Task: estimate the HSE06 on r2SCAN geometries result for an In atom (bonded to 6 O at 2.05 to 2.25 Å) in a-InGaZnO4 model prepared by cooling at 3 K/ps (quenched sample no. 4, free of defects) (remark: such values missed their lab check, which had only other elements; a learned potential made the glass).
Answer: C_Q(¹¹⁵In) 173 MHz

Q: What does transition-state theory on r2SCAN+rVV10 give for the reaction O-H* + HfCp(NMe2)3 → O-Hf(C5H5)(NMe2)2* + HNMe2 (HfCp(NMe2)3 = (cyclopentadienyl)tris(dimethylamido)hafnium) at a full inhibitor layer of 2,2,6,6-tetramethyl-3,5-heptanedione (enol) (bound by Hthd + OH* → C11H19O2* + H2O; 1.7 per nm²), less one molecule per cell, on amorphous HfO2 with 6.7 OH per nm² (1.19 nm² cell, gas at 10 Pa) (remark: not checked against measurements; one patch of a glass that a learned potential made; with estimated vibrations)?
A: The log10 of the net rate per site in s⁻¹ at 150 °C, for this reaction in the absence of competing ones is 4.1, the log10 of the net rate per site in s⁻¹ at 250 °C, for this reaction in the absence of competing ones is 3.5 and the log10 of the net rate per site in s⁻¹ at 350 °C, for this reaction in the absence of competing ones is 2.4.

Q: What does PBEsol give for SrNb4O6 (P4/mmm) (r2SCAN structure)?
A: The ballistic conductance per unit area across the (001) plane is 0.0517 ×10¹⁵ S/m², the ballistic conductance per unit area across the (100) plane is 0.380 ×10¹⁵ S/m², the ballistic conductance per unit area across the (110) plane is 0.384 ×10¹⁵ S/m², the ballistic conductance per unit area across the (101) plane is 0.368 ×10¹⁵ S/m² and the ballistic conductance per unit area across the (111) plane is 0.379 ×10¹⁵ S/m².

Task: estimate the HSE06 result for nitrogen substituting for oxygen in amorphous indium gallium zinc oxide (In:Ga:Zn = 2:1:1) (O site with Ga–O = 1.87 Å and In–O = 2.05, 2.14 Å before defect formation) (remark: a learned potential made the glass; not checked against measurements, and a related check on crystals missed; a single hole may be bound too weakly; one site in one model).
Answer: donor ionization energy (+/0) 1.31 eV, (0/-) charge transition level below the CBM 0.37 eV, (+/0) charge transition level above the VBM 0.81 eV and acceptor ionization energy (0/-) 1.75 eV

Task: estimate the transition-state theory on rev-vdW-DF2//r2SCAN+rVV10 result for the reaction N-H* + AlCl3 → N-AlCl2* + HCl on amorphous Si3N4 film surface with NH2 and NH site densities of 4.3 and 4.3 nm⁻², respectively (10 Pa gas pressure, 1.16 nm² cell) (remark: this method missed its lab check on sticking probabilities; its edge-sharing tetrahedra may be unusually reactive; one patch of a glass that a learned potential made; the slab has a lower form).
Answer: Arrhenius E_a of the reaction from the adsorbed state at 250 °C 1.01 eV, common logarithm of the forward reaction rate coefficient (per second, from the adsorbed state) at 250 °C 2.6 and log10 of the probability of reaction per gas-surface collision at 250 °C 0.0

Task: estimate the HSE06-D3(BJ)//r2SCAN+rVV10 result for the reaction O-H* + Hf(NEtMe)4 → O-Hf(NEtMe)3* + HNEtMe (first ligand exchange) on hydroxylated hexagonal La2O3(0001), with 10.0 OH per nm² (1.20 nm² cell) (remark: not checked against measurements).
Answer: ΔE_ads before reaction (negative if bound) -2.20 eV, reaction energy after desorption of the gaseous product, relative to the separated reactants -2.67 eV, reaction energy ΔE, separated reactants → separated products, at the most favorable site found -2.85 eV, energy change from separated reactants to products still adsorbed on the surface -3.10 eV and energy required to desorb the gaseous product 0.44 eV

Q: What does ωB97M-V//ωB97X-D3(BJ) give for gaseous HfFCl3 (name: trichlorofluorohafnium)?
A: The weight of Cl-centered 3p orbitals in the vertical-ionization hole orbital is 100 % and the RMS radius of the orbital vacated by vertical ionization is 2.4 Å.

Q: What does r2SCAN on HSE06 geometries give for a vacancy of N in wurtzite GaN (P63mc) (charge 0, spin 1/2, about Cs symmetry, nucleus: Ga with 4 N at 1.94 to 1.96 Å, 6.05 Å from the atom with the most spin, mean of 2 alike) (remark: the isotropic part lacks core polarization; in a test radical the isotropic part was over 25% off the all-electron value)?
A: The Fermi contact term for ⁶⁹Ga is 31.3 MHz and the ⁶⁹Ga anisotropic hyperfine parameter b (A∥ = a + 2b) is 2.30 MHz.

Q: What does PBE0-D3(BJ)//ωB97X-D3(BJ) give for the gas-phase dissociative ionization e⁻ + Ge(allyl)2 → Ge(allyl)⁺ + allyl + 2 e⁻ (remark: not checked against measurements)?
A: The thermodynamic threshold (T = 0 K) is 8.59 eV.

Q: What does r2SCAN+rVV10 give for SiMe3(OMe) adsorbed on 4H-SiC(0001), with one OH on each top Si atom (adsorbed without dissociation, 1.02/nm²) (remark: not checked against measurements; an idealized termination)?
A: The electronic adsorption energy ΔE_ads, exothermic negative is -0.55 eV.

Q: What does DD-r2SCAN give for the vacancy–H complex (V_Ga–H_i) in zinc-blende GaP (most favourable atomic arrangement for each defect charge) (remark: not checked against measurements)?
A: The acceptor ionization energy (0/-) is 0.53 eV, the dε(0/-1)/dP, referenced to the VBM is -11 meV/GPa and the pressure dependence of the (0/-1) level depth below E_C, d(E_C − E_T)/dP is -7 meV/GPa.

Q: What does HSE06 give for SnP3 (#166) (at the r2SCAN equilibrium geometry)?
A: The ballistic conductance per unit area across the (0001) plane is 0.337 ×10¹⁵ S/m², the ballistic conductance per unit area across the (10-10) plane is 0.239 ×10¹⁵ S/m², the ballistic conductance per unit area across the (11-20) plane is 0.245 ×10¹⁵ S/m² and the ballistic conductance per unit area across the (10-11) plane is 0.263 ×10¹⁵ S/m².

Q: What does DD-PBE0 on HSE06 geometries give for the Zn–O complex (Zn_Si–O_i) in diamond cubic Si (charge -1, spin 1/2, about Cs symmetry, nucleus: Si with 4 Si at 2.35 to 2.36 Å, 7.27 Å from the atom with the most spin)?
A: The local spin population from Voronoi analysis is 0.035 electrons.

Task: estimate the r2SCAN on r2SCAN+rVV10 geometries result for the adsorbed product of the step O-H* + Hf(NMe2)4 → O-Hf(NMe2)3* + HNMe2 on Si0.5Ge0.5(100), with OH on each dimer's Si and H on its Ge, on alternate sides of the row (coverage 0.82 per nm²) (remark: one random arrangement of the alloy; the product may have lower forms).
Answer: change in the vacuum energy level from the adsorbate-free to the adsorbate-covered surface -0.21 eV

Q: What does r2SCAN+rVV10 give for one Ne atom in a-SiO2 with a low mass density (static geometry at the minimum-energy site of one simulation cell, centre 3.07 Å from the closest atom of the guest-free glass, closest contact Ne···O = 3.08 Å) (remark: the glass is a bond-switching model)?
A: The Bader effective charge of neon is -0.01 e, the largest shift in position of a host atom is 0.03 Å and the glass strain energy is 0.00 eV.

Task: estimate the transition-state theory on PBEsol with r2SCAN+rVV10's prefactor result for a single Ru adatom on Mo(110) with Au in a quarter of its top layer (remark: not checked against measurements; the added element's arrangement is assumed).
Answer: Γ_hop per path in the easiest direction at 25 °C 7.1e-13 s⁻¹, Γ_hop per path in the easiest direction at 100 °C 5.9e-08 s⁻¹, Γ_hop per path in the easiest direction at 250 °C 0.024 s⁻¹ and Γ_hop per path in the easiest direction at 400 °C 30 s⁻¹

Q: What does scalar-relativistic r2SCAN give for an isolated neutral He–B atom pair (for the lowest-energy unrestricted determinant found)?
A: The twice the total spin projection (2S_z) at 0.25 Å is 1, the twice the total spin projection (2S_z) at 0.3 Å is 3, the twice the total spin projection (2S_z) at 0.35 Å is 3, the twice the total spin projection (2S_z) at 0.4 Å is 3, the twice the total spin projection (2S_z) at 0.45 Å is 3 and the twice the total spin projection (2S_z) at 0.5 Å is 3.

Q: What does HSE06 give for a N vacancy (V_N) in BN (#216) (most favourable atomic arrangement for each defect charge) (remark: not checked against measurements)?
A: The hydrostatic strain-induced shift in formation energy for charge state q = 0 at ΔV/V = -1.5% is -54 meV, the hydrostatic strain-induced shift in formation energy for charge state q = 0 at ΔV/V = +1.5% is 43 meV, the formation energy relative to the unstrained crystal at -2% biaxial strain in the (001) plane, most stable orientation, defect charge 0 is -488 meV, the formation energy at -1% strain under [110] uniaxial stress relative to the unstrained crystal, charge state 0, energetically most favourable orientation is -118 meV and the formation energy at +1% strain under [110] uniaxial stress relative to the unstrained crystal, charge state 0, energetically most favourable orientation is -29 meV.

Task: estimate the PBEsol result for Zn solute substituting for Rh at the edge dislocation with Burgers vector 1/2⟨110⟩ in Rh (#225) (slip vector 1/2⟨110⟩ on (111), line sense along ⟨112⟩, one defect per 9.3 Å of dislocation length).
Answer: distance between Zn and its closest neighboring atom in the bulk 2.68 Å and Löwdin partial charge of Zn in bulk material 1.01 e

Q: What does HSE06 give for wurtzite-type AlN doped with titanium on 2.08% of the cation sites and carbon on 2.08% of the anion sites (zero stress, one Al47TiCN47 special quasirandom structure (SQS), single-domain) (remark: the same calculation in r2SCAN+rVV10 missed its lab check)?
A: The piezoelectric coefficient d33 is 5.5 pm/V, the piezoelectric coefficient d31 is -2.2 pm/V, the piezoelectric coefficient d15 is -2.5 pm/V and the effective piezoelectric coefficient d33,f of a clamped film along c is 4.20 pm/V.

Q: What does harmonic transition-state theory on RPBE//rev-vdW-DF2 give for the reaction Si2H6* → SiH3SiH2* + H* on Si-terminated CoSi2(111) precovered with 5.4 SiCl per nm² (1.12 nm² of surface per periodic cell) (remark: the reactant is unbound in this method, so this means little)?
A: The log10 k_fwd (s⁻¹) at 200 °C is 2.1, the log10 k_fwd (s⁻¹) at 300 °C is 3.8 and the log10 k_fwd (s⁻¹) at 400 °C is 4.9.

Q: What does transition-state theory on r2SCAN+rVV10 give for the reaction Hf(NMe2)4 → C8H23HfN4* + H* (by C-H scission; Hf(NMe2)4 = tetrakis(dimethylamido)hafnium) at a full inhibitor layer of acetylacetone (enol) (bound by Hacac → C5H7O2* + ½ H2; 2.5 per nm²), less one molecule per cell, on clean Ru(0001) (10 Pa gas pressure, 1.57 nm² cell) (remark: not checked against measurements; assumes that the H is carried off; with estimated vibrations)?
A: The log10 of the net rate per site in s⁻¹ at 150 °C, for this reaction in the absence of competing ones is 0.4, the log10 of the net rate per site in s⁻¹ at 250 °C, for this reaction in the absence of competing ones is -0.9 and the log10 of the net rate per site in s⁻¹ at 350 °C, for this reaction in the absence of competing ones is -1.8.

Q: What does rev-vdW-DF2//r2SCAN+rVV10 give for the reaction Mg(C5H5)2(g) + NH2* → NH(MgC5H5)* + C5H6(g) (exchange with a surface group; the two bonds swap partners) at a surface Ga atom on otherwise clean In0.25Ga0.75N(10-10) surface (H bonded to a neighbouring N, A = 1.39 nm² per cell) (remark: not checked against measurements; one random arrangement of the alloy)?
A: The reaction energy after desorption of the gaseous product, relative to the separated reactants is -0.46 eV, the energy change from separated reactants to products still adsorbed on the surface is -1.34 eV and the energy required to desorb the gaseous product is 0.88 eV.

Task: estimate the HSE06 on r2SCAN geometries result for a Ga atom (bonded to 4 O; 3.77 Å from the defect) at an O vacancy holding two H (charge 0; as two H on metals; the missing O was bonded to 1 In and 2 Ga; nearest metals Ga at 1.9 Å, Ga at 2.0 Å, In at 2.2 Å, In at 3.5 Å and Ga at 3.7 Å) in amorphous In-Ga oxide (In:Ga = 1:1) (remark: such values missed their lab check; a learned potential made the glass).
Answer: ⁷¹Ga quadrupole coupling constant (C_Q) -22.4 MHz